Task: estimate the r2SCAN result for BaGa2Te4 [I422, #97] (remark: no self-trapped carrier was found).
Answer: hole self-trapping energy 0.00 eV

Task: estimate the r2SCAN result for BaZn2O3 [Cmc21, #36].
Answer: hole self-trapping energy 0.058 eV and depth of the self-trapped hole's level 0.87 eV

Task: estimate the r2SCAN result for stannite Cu2ZnGeS4 [I-42m] (remark: no self-trapped carrier was found).
Answer: hole self-trapping energy 0.00 eV

Task: estimate the r2SCAN+rVV10 result for MgCd2Se3 [Cc] (remark: no self-trapped carrier was found).
Answer: hole self-trapping energy 0.00 eV

Task: estimate the r2SCAN+rVV10 result for Pb3TiO5 [P21/m, #11] (remark: no self-trapped carrier was found).
Answer: hole self-trapping energy 0.00 eV

Task: estimate the r2SCAN+rVV10 result for ordered Mg0.5Hg0.25Zn0.25S [I-42m, #121] (remark: no self-trapped carrier was found).
Answer: hole self-trapping energy 0.00 eV

Task: estimate the r2SCAN result for BaCaGaF7 [P21/c, #14].
Answer: hole self-trapping energy 1.978 eV and depth of the self-trapped hole's level 4.68 eV

Task: estimate the r2SCAN result for CdAlSbS [Pca21] (remark: no self-trapped carrier was found).
Answer: hole self-trapping energy 0.00 eV

Task: estimate the r2SCAN result for Li10Mg4O9 [P42/nmc, #137].
Answer: hole self-trapping energy 0.711 eV and depth of the self-trapped hole's level 1.91 eV

Q: What does r2SCAN give for Pb3O4 (red lead) [Pbam, #55] (remark: no self-trapped carrier was found)?
A: The hole self-trapping energy is 0.00 eV.

Task: estimate the r2SCAN result for ordered Mg0.8Zn0.2O [I4/m, #87].
Answer: hole self-trapping energy 0.48 eV and depth of the self-trapped hole's level 1.21 eV

Task: estimate the r2SCAN result for cubic Y2O3 [Ia-3].
Answer: hole self-trapping energy 0.511 eV and depth of the self-trapped hole's level 1.53 eV

Task: estimate the r2SCAN result for MgCd2O3 [P-3m1, #164].
Answer: hole self-trapping energy 0.131 eV and depth of the self-trapped hole's level 0.79 eV

Task: estimate the r2SCAN result for defect chalcopyrite cadmium gallium telluride (remark: no self-trapped carrier was found).
Answer: hole self-trapping energy 0.00 eV

Q: What does r2SCAN give for AgCuGa2O4 [P-6m2] (remark: no self-trapped carrier was found)?
A: The hole self-trapping energy is 0.00 eV.

Task: estimate the r2SCAN+rVV10 result for LiHfON [I41md, #109].
Answer: hole self-trapping energy 0.22 eV and depth of the self-trapped hole's level 0.88 eV

Q: What does r2SCAN+rVV10 give for CuHg2BSe4 [I-42m] (remark: no self-trapped carrier was found)?
A: The hole self-trapping energy is 0.00 eV.

Q: What does r2SCAN+rVV10 give for Cd3SiO5 (tricadmium silicate) [P4/nmm, #129]?
A: The hole self-trapping energy is 0.35 eV and the depth of the self-trapped hole's level is 1.18 eV.

Task: estimate the r2SCAN+rVV10 result for Mg5CdS6 [C2/m, #12] (remark: no self-trapped carrier was found).
Answer: hole self-trapping energy 0.00 eV

Q: What does r2SCAN give for CaBiTaO5 [P1, #1]?
A: The hole self-trapping energy is 0.50 eV and the depth of the self-trapped hole's level is 1.36 eV.

Q: What does r2SCAN give for Zn5Al2S8 [C2]?
A: The hole self-trapping energy is 0.34 eV and the depth of the self-trapped hole's level is 1.06 eV.

Q: What does r2SCAN+rVV10 give for ScInTe3 [R3m] (remark: no self-trapped carrier was found)?
A: The hole self-trapping energy is 0.00 eV.

Task: estimate the r2SCAN+rVV10 result for SnC6P2H18Cl4 [P21/c].
Answer: hole self-trapping energy 0.648 eV and depth of the self-trapped hole's level 2.38 eV

Q: What does r2SCAN give for Tl2ZnSiTe4 [I-42m] (remark: no self-trapped carrier was found)?
A: The hole self-trapping energy is 0.00 eV.